DFT results

Q: What does r²SCAN on HSE06 geometries give for B on Si's site next to O on N's site in Si2N2O in Cmc21 (charge -1, spin 1/2, about C1 symmetry, nucleus: O with 2 Si at 1.60 to 1.64 Å, 2.92 Å from the atom with the most spin) (remark: this charge is never the stable one)?
A: The electric quadrupole interaction constant eQV_zz/h of O-17 is -4.89 MHz and the local spin population from Voronoi analysis is 0.074 electrons.

Q: What does PBE0-D3(BJ)/SMD//B3LYP-D4 with no outer waters and a literature proton hydration energy give for the reaction [Ag(NO3)(H2O)3] ⇌ [Ag(NO3)(OH)]⁻ + 2 H2O + H⁺ in aqueous solution (ligand, in any protonation state: nitrate) (remark: the same calculation in ωB97M-V/SMD missed its lab check; the method's mean absolute error on like measurements is 4.1 log units)?
A: The −log K_a at 25 °C is 10.6.

Q: What does DD-PBE0 on HSE06 geometries give for Sr on Ga's site in β-Ga2O3 in C2/m (charge 0, spin 1/2, on the Ga site with 6 O at a mean 2.00 Å, about C1 symmetry, nucleus: Sr with 7 O at 2.25 to 2.95 Å, part of the defect, 2.39 Å from the atom with the most spin) (remark: a lower, rearranged state exists; the isotropic part lacks core polarization)?
A: The ⁸⁷Sr Fermi contact constant a is -5.43 MHz and the dipolar hyperfine coupling constant T of ⁸⁷Sr (A∥ = a_iso + 2T) is -4.83 MHz.

Task: estimate the rev-vdW-DF2 result for the band of the Ge-H stretch of GeH bonded to Ge and two Si (one mode per cell) at the reacting site before the step O-H* + SiMe3(NMe2) → O-SiMe3* + HNMe2 on Si0.5Ge0.5(100), with OH on each dimer's Si and H on its Ge, on alternate sides of the row (cell area 1.2 nm²) (remark: not checked against measurements; one random arrangement of the alloy).
Answer: IR intensity per cell with the field normal to the surface 25 km/mol

Task: estimate the ωB97M-V/SMD//B3LYP-D4 result for the aqueous cleavage of the Si-B bond of SiH2(OH)-BH3⁻ (a cluster model of boron-doped silicon) by water (helped by NH3) (direct reaction in 1 M etchant without forming an adduct, 3 extra explicit solvent waters) (remark: this method missed its lab check; the change with temperature is unreliable).
Answer: overall free-energy barrier ΔG‡ (80 °C, largest climb from the reactants or any earlier minimum) 159.2 kJ/mol and log₁₀(k_TST/s⁻¹) per bond (80 °C, [etchant] = 1 M) -10.7

Task: estimate the PBEsol ΔSCF on r²SCAN+rVV10 geometries result for a surface Si atom (bonded to 3 O, and to F of the adsorbate; 0.8 Å below the adsorbate-free surface's top heavy atom) beside adsorbed atomic F on silanol-terminated SiO2 (α-cristobalite, (101) face) with 4.9 single ≡Si–OH sites per nm² (coverage 0.61 × 10¹⁴ cm⁻²) (remark: its lab check passed, but had no case like this; at best metastable, as a reacted form is lower; a bond of the surface opens).
Answer: Si 2p3/2 BE (vs. E_vac of the adsorbate-free surface, one-point calibration to experiment) 108.87 eV and ΔE_B(Si 2p3/2) relative to the substrate line 0.47 eV

Q: What does PBE0-D3(BJ)//ωB97X-D3(BJ) give for gaseous Zr(O)H2 (name: dihydridooxozirconium)?
A: The adiabatic electron affinity is 1.38 eV.

Q: What does rev-vdW-DF2 give for an ordered monolayer of the carboxylic acid C7H5F9O2 (R-COOH → RCOO* + ½ H2, R = 1H,1H,2H,2H-perfluorohexyl) on pristine Cu(100) (remark: not checked against measurements; a small difference, which magnifies errors)?
A: The differential reaction energy per molecule from 2.25 to 2.63 molecules/nm² (negative = favorable) is -1.2 eV and the differential reaction energy per molecule from 2.63 to 3.16 molecules/nm² (negative = favorable) is -1.2 eV.

Task: estimate the r2SCAN result for an O atom (bonded to 2 In and 2 Zn; 2.84 Å from the defect) at interstitial H (charge +1; as a hydroxyl; nearest metals Zn at 2.4 Å, In at 2.5 Å, In at 2.6 Å, In at 2.7 Å and Zn at 2.8 Å) in amorphous In-Zn oxide (In:Zn = 2:1) (remark: not checked against measurements; a learned potential made the glass; without the cell's charged background, about 0.2 eV higher per unit of positive charge; with the core hole its sign may differ).
Answer: initial-state O 1s binding energy relative to the average for oxygen in the defect-free film 0.17 eV and initial-state O 1s core-level binding energy shift relative to the same atom in the defect-free structure 0.10 eV

Task: estimate the r2SCAN result for a freestanding 1.19-nm-thick (111)-oriented thin film of cubic Ag (metallic silver) in Fm-3m, no. 225 (5 atomic layers thick, top surface covered by an ordered nitrogen overlayer at 6.9 atoms nm⁻², T = 300 K, current ∥ [10-1]) (remark: not checked against measurements; magnetic here, unlike the bulk, perhaps spuriously; functionals differ widely on its moments; the adsorbed layer is unstable against desorbing as molecules).
Answer: ballistic Landauer conductance per width 8.23 G₀/nm, ballistic conductance per unit cross-sectional area 0.538 ×10¹⁵ S/m², specific ballistic conductance (G/A) divided by its bulk value 0.593, σ/σ_bulk in the constant relaxation time approximation with τ = τ_bulk 0.387, majority-spin fraction of the ballistic conductance 49 % and ballistic conductance normalized to the clean-film value in the same crystallographic direction 0.584

Task: estimate the HSE06 result for Re_Al in wurtzite aluminium nitride (charge -1, spin 5/2, about C3v symmetry, nucleus: N with 4 Al at 1.89 to 1.90 Å, 3.26 Å from the atom with the most spin).
Answer: smallest-magnitude principal value of the ¹⁴N hyperfine tensor 1.45 MHz, ¹⁴N principal hyperfine coupling constant (middle by magnitude) 1.45 MHz, A(¹⁴N) principal value (largest in magnitude) 2.29 MHz and core contribution to A_iso(¹⁴N) -0.13 MHz

Task: estimate the r²SCAN+rVV10//rev-vdW-DF2 result for CF dissociation (CF* → C* + F*) on Ru(0001) with atomic nitrogen preadsorbed at 5.9 nm⁻² (surface cell area 1.02 nm²) (remark: not checked against measurements).
Answer: reaction energy for separately adsorbed reactants and products 0.37 eV

Q: What does harmonic transition-state theory on rev-vdW-DF2 give for the reaction Ir(CH2CHCHCH2)(Cp)* + O* → Ir(cyclo[CCHCHCHCH])(CH2CHCHCH2)* + OH* on Ir(100) (remark: this method missed its lab check on barriers)?
A: The log10 of the forward rate constant in site⁻¹ s⁻¹ at 200 °C and unit coverages is 12.0, the log10 of the forward rate constant in site⁻¹ s⁻¹ at 300 °C and unit coverages is 12.0 and the log10 of the forward rate constant in site⁻¹ s⁻¹ at 400 °C and unit coverages is 12.1.

Q: What does ωB97M-V//ωB97X-D3(BJ) give for the ligand swap between SiH[N(CH3)2]3 and SiH2Cl2 in the gas phase, forming SiHCl[N(CH3)2]2 + SiH2ClN(CH3)2 (remark: not checked against measurements; part of the path wasn't followed, so the barrier may be higher)?
A: The activation enthalpy at 298 K relative to the separated reactants on the singlet surface is 36.5 kJ/mol.

Q: What does PBEsol with a finer k-mesh on r²SCAN+rVV10 geometries give for wurtzite Al0.75Y0.25N(0001) sandwiched between short-circuited Zr(0001) electrodes (8 cation layers thick, ordered alloy with zigzag minority-cation chains, hcp Zr strained to match the film, single domain) (remark: the same calculation in r2SCAN+rVV10 missed its lab check; an interface reacted; a band edge is near the Fermi level in r2SCAN+rVV10, so carriers may spill into the film; includes any change in the interface's bonding)?
A: The change in the interfacial barrier E_C − E_F on ferroelectric switching (P away from minus toward the electrode) is -1.12 eV.

Task: estimate the r²SCAN+rVV10 result for vacancy-compensated Al-doped Hf0.25Zr0.75O2 (monoclinic, P21/c) with 6.25% Al on cation sites and 1.56% vacancies on O sites (no applied stress, one SQS realization with cell contents Zr23Hf7Al2O63).
Answer: average Born effective charge of Al 3.34 e, average Born effective charge of Zr 5.21 e, average Born effective charge of Hf 5.17 e and average Born effective charge of O -2.58 e

Q: What does HSE06 on r²SCAN+rVV10 geometries give for polar orthorhombic (Pca21) Hf0.5Zr0.5O2 with Mg on 3.12% of the cation sites and W on 3.12% of the cation sites (stress-free, one quasi-random Hf15Zr15MgWO64 cell, uniform polarization reversal with the polar and spacer layers swapping roles) (remark: another path to the same state is lower)?
A: The theoretical E_gap (at the transition state) is 4.41 eV.

Task: estimate the RPBE on r²SCAN+rVV10 geometries result for a short-circuited Ru(0001)/ZrO2(111)/Ru(0001) capacitor with a polar Pca2_1 film (6 cation planes thick, hcp Ru strained to fit the film, abrupt single-domain model, polarization counted from cubic fluorite, with 1/2 O added and 1/2 H added for each outermost cation at its top interface, polarized away from the top interface) (remark: not checked against measurements; includes any change in the interface's reconstruction).
Answer: energy of OH addition to the stoichiometric interface with respect to O2 and H2 at 0 K, uncorrected -2.05 eV per OH added

Q: What does HSE06-D3(BJ)//r²SCAN+rVV10 give for the reaction SiHCl3(g) → SiCl3* + H* (dissociative adsorption) at the two atoms of one dimer (bare Si and bare Si) on 3C-SiC(001)-2×1 with H on all other surface sites (1.52 nm² surface cell) (remark: r2SCAN+rVV10 missed its lab check on barriers)?
A: The energy barrier measured from the adsorbed state is 0.43 eV, the transition state energy with respect to the isolated reactants is -0.33 eV, the reverse activation barrier E_a(rev) is 2.95 eV and the overall kinetic barrier (largest cumulative energy climb between any state and a later one) is 0.43 eV.

Q: What does rev-vdW-DF2 give for CH3CCH2 adsorbed on Al/Cu-terminated η2-CuAl(001) (axes b < c < a)?
A: The net charge of the adsorbed species by Bader analysis is -0.91 e, the ΔΦ upon adsorption (1 adsorbate per 1.23 nm²) is -0.26 eV and the upper end of the adsorbate's harmonic vibrational spectrum is 3027 cm⁻¹.

Q: What does r²SCAN ΔSCF give for an added F atom (bonded to 5 Ti at 2.05 to 2.09 Å; 2.1 Å into the electrode from the electrode's outer plane) at F on C's site (2.1 Å into the electrode from the electrode's outer plane) in a stack of monoclinic HfO2(001) sandwiched between Ti3AlC(001) electrodes (remark: atoms' shifts narrowly missed their lab check; one small model of the interface; includes a wider rearrangement of the stack; the stack's own moments are left out)?
A: The F 1s CEBE (zero at E_F, scale calibrated to one measured line) is 687.78 eV.

Task: estimate the DD-PBE0 on HSE06 geometries result for Hg_In in bixbyite diindium trioxide in Ia-3, no. 206 (defect charge 0, S = 1/2, In position (6 × O, d_avg = 2.19 Å), ~C2 point symmetry).
Answer: N↑ − N↓ summed over all Hg atoms 0.21 electrons, N↑ − N↓ summed over all In atoms -0.01 electrons and N↑ − N↓ summed over all O atoms 0.80 electrons

Q: What does harmonic transition-state theory on rev-vdW-DF2 give for the reaction AlH2(dmap)* → AlH(dmap)* + H* on Al-terminated NiAl(100) (dmap: 1-dimethylamino-2-propoxide) (remark: this method missed its lab check on barriers)?
A: The log10 of the forward rate constant in s⁻¹ at 200 °C is 8.2, the log10 of the forward rate constant in s⁻¹ at 300 °C is 9.1, the log10 of the forward rate constant in s⁻¹ at 400 °C is 9.8, the log₁₀(k_−1/s⁻¹), reverse step, per site with θ = 1 for each reacting adsorbate, T = 300 °C is 9.6 and the log10 of the reaction probability per incident gas molecule at 300 °C is 0.0.

Task: estimate the rev-vdW-DF2 result for Si3H8 adsorbed on (100)-oriented, Co/Si-terminated CoSi after prior adsorption of 4.3 PF3 per nm² (surface cell area 1.17 nm²) (remark: this method missed its lab check on clean surfaces; an adsorbate has partly split; an adsorbed state may be short-lived; it may split as it lands).
Answer: ΔΔE_ads vs. clean surface (positive = weaker binding) 2.29 eV